Calculations on the (010) face of strontium tungsten oxide (SrW2O6) (C2/m) (13.2 Å film) with DFT (r2SCAN) yield an electron affinity of 4.51 eV. Calculations on the (010) surface of SrVO3 (P21/m) (5.9 Å film) with DFT (LDA) yield an electron affinity of 2.19 eV.